Computed values

Task: estimate the VASP (PBEsol, Makov-Payne) result for complex of four-coordinated N with neighboring Nb and Si atoms in HfO2 under Δμ(O) = −3.35 eV conditions.
Answer: first-electron trap depth 0.570 eV, optical ionization energy of the first trapped electron 1.25 eV, correlation energy U of the defect center 0.346 eV and Eb 0.926 eV